GeO2 (germanium dioxide) (P4_2/mnm), [10-1](101) slip, interlayer distance across the slip plane: 0.74 Å
functional: PBEsol on r2SCAN geometries
remark: not checked against measurements
unstable stacking energy, atoms relaxed laterally as well as along the fault normal: 2806 mJ/m²

AlN (aluminum nitride) (P6_3mc), 1/3[-12-10](10-10) slip, interlayer distance across the slip plane: 1.79 Å
functional: HSE06 on r2SCAN geometries
remark: not checked against measurements
unstable stacking fault energy γ_usf with relaxation only normal to the slip plane: 2760 mJ/m²

InN (indium nitride) (P6_3mc), 1/3[-12-10](10-10) slip, 2.08 Å between the planes across the cut, 3% out-of-plane tensile strain, constant-stress enthalpy including the work term of the normal load
functional: LDA on r2SCAN geometries
remark: not checked against measurements
unstable stacking fault energy γ_usf with relaxation only normal to the slip plane: 1428 mJ/m²

ZnTe (zinc telluride) (F-43m), 1/6[11-2](111) slip, glide set, 2% biaxial tensile strain in the slip plane
functional: r2SCAN
remark: not checked against measurements
unstable stacking fault energy γ_usf with relaxation only normal to the slip plane: 554 mJ/m²
position of the unstable stacking fault as a fraction of the slip vector (normal relaxation only): 0.5
ideal shear strength (atoms relaxed only normal to the slip plane): 7.32 GPa
generalised stacking fault energy at complete slip, with relaxation restricted to the normal direction: 31.0 mJ/m²

GaP (gallium phosphide) (F-43m), 1/2[1-10](111) slip, shuffle set, 3% tensile strain normal to the slip plane, including work against the constant normal stress
functional: PBEsol on r2SCAN geometries
remark: not checked against measurements
unstable stacking fault energy γ_usf with relaxation only normal to the slip plane: 1361 mJ/m²

InP (indium phosphide) (F-43m), 1/2[1-10](111) slip, shuffle set
functional: PBEsol on r2SCAN geometries
remark: not checked against measurements
unstable stacking energy, atoms relaxed laterally as well as along the fault normal: 792 mJ/m²

NiAl (Pm-3m), slip by [001] on (110), under 3% compressive strain along the plane's normal, counting the work against that constant stress
functional: r2SCAN
remark: not checked against measurements
unstable stacking fault energy γ_usf with relaxation only normal to the slip plane: 1821 mJ/m²
position of the unstable stacking fault as a fraction of the slip vector (normal relaxation only): 0.5
ideal shear strength (atoms relaxed only normal to the slip plane): 20.65 GPa

ZnSe (zinc selenide) (F-43m), 1/6[11-2](111) slip, glide set, 2% biaxial compressive strain in the slip plane
functional: HSE06 on r2SCAN geometries
remark: not checked against measurements
unstable stacking fault energy γ_usf with relaxation only normal to the slip plane: 772 mJ/m²
generalised stacking fault energy at complete slip, with relaxation restricted to the normal direction: 7.8 mJ/m²

Ge (germanium) (Fd-3m), 1/2[1-10](111) slip, shuffle set, p = 10×10²⁰ cm⁻³
functional: PBEsol on r2SCAN geometries
remark: not checked against measurements
unstable stacking fault energy γ_usf with relaxation only normal to the slip plane: 1219 mJ/m²

AlSb (F-43m), slip by 1/2[1-10] on (111), in the glide set
functional: PBEsol on r2SCAN geometries
remark: not checked against measurements
unstable stacking energy, atoms relaxed laterally as well as along the fault normal: 1097 mJ/m²

SiC (silicon carbide) (P6_3mc), 1/3[1-100](0001) slip, 6H polytype, glide-set plane, hole-doped to a carrier density of 10×10²⁰ cm⁻³
functional: PBEsol on r2SCAN geometries
remark: not checked against measurements
unstable stacking fault energy γ_usf with relaxation only normal to the slip plane: 2470 mJ/m²
generalised stacking fault energy at complete slip, with relaxation restricted to the normal direction: 2.3 mJ/m²

BN (boron nitride) (F-43m), 1/2[1-10](111) slip, shuffle-set slip, εzz = −3% (z along the slip-plane normal), with the work term for the corresponding constant stress
functional: r2SCAN
remark: not checked against measurements
unstable stacking energy, atoms relaxed laterally as well as along the fault normal: 7680 mJ/m²
fraction of the full slip at which the generalized stacking fault energy peaks, also relaxed laterally: 0.5

CdS (F-43m), slip by 1/2[110] on (001), between atomic planes 1.47 Å apart
functional: r2SCAN
remark: not checked against measurements
unstable stacking energy, atoms relaxed laterally as well as along the fault normal: 1167 mJ/m²
fraction of the full slip at which the generalized stacking fault energy peaks, also relaxed laterally: 0.5

Si (Fd-3m), slip by 1/2[1-10] on (111), in the shuffle set, with 10×10²⁰ free electrons per cm³
functional: PBEsol on r2SCAN geometries
remark: not checked against measurements
unstable stacking energy, atoms relaxed laterally as well as along the fault normal: 1221 mJ/m²

WSi2 (tungsten disilicide) (I4/mmm), 1/2[1-11](110) slip, interlayer distance across the slip plane: 2.27 Å
functional: r2SCAN
remark: not checked against measurements
unstable stacking fault energy γ_usf with relaxation only normal to the slip plane: 2585 mJ/m²
position of the unstable stacking fault as a fraction of the slip vector (normal relaxation only): 0.27
ideal shear strength (atoms relaxed only normal to the slip plane): 31.83 GPa

AlAs (aluminum arsenide) (F-43m), 1/2[1-10](111) slip, shuffle-type slip, 2×10²⁰ e⁻/cm³ of free carriers
functional: r2SCAN
remark: not checked against measurements
unstable stacking fault energy γ_usf with relaxation only normal to the slip plane: 1220 mJ/m²
position of the unstable stacking fault as a fraction of the slip vector (normal relaxation only): 0.5
ideal shear strength (atoms relaxed only normal to the slip plane): 10.03 GPa

ZnS (F-43m), slip by 1/6[11-2] on (111), in the glide set
functional: r2SCAN
remark: not checked against measurements
unstable stacking fault energy γ_usf with relaxation only normal to the slip plane: 775 mJ/m²
position of the unstable stacking fault as a fraction of the slip vector (normal relaxation only): 0.5
ideal shear strength (atoms relaxed only normal to the slip plane): 11.75 GPa
generalised stacking fault energy at complete slip, with relaxation restricted to the normal direction: 12.3 mJ/m²

Pd (palladium) (Fm-3m), 1/6[11-2](111) slip, generalized planar fault energy path for twinning, starting from an existing ISF, slip on the adjacent plane
functional: LDA on r2SCAN geometries
remark: not checked against measurements
unstable SFE with respect to the perfect crystal, out-of-plane relaxation only: 348 mJ/m²
γ at the end point of the slip curve, zero at the perfect crystal, atoms relaxed only perpendicular to the slip plane: 175 mJ/m²